Computed values

[PBEsol on HSE06 geometries] wurtzite zinc monoxide (#186), Na(Zn)-V(O) complex, charge state 0, total spin 1/2, point group approx. Cs (remark: this charge is never the stable one): total sodium spin population = 0.07 electrons, total oxygen spin population = 0.41 electrons, total zinc spin population = 0.52 electrons